Computed values

r2SCAN on r2SCAN+rVV10 geometries gives a surface Si atom (bonded to 3 O, and to O of the adsorbate; 2.3 Å below the adsorbate-free surface's top heavy atom) beside reacted atomic O (turned into CH3O (with CH3 from the slab, on Si)) on α-cristobalite SiO₂(101) with a surface Si–CH₃ density of 4.9 nm⁻² (θ = 0.61 nm⁻²) (remark: other products may be lower) a ground-state q_Bader(Si) of 3.23 e and an atoms-in-molecules (AIM) charge on Si with the core vacancy present and its charge counted of 3.49 e.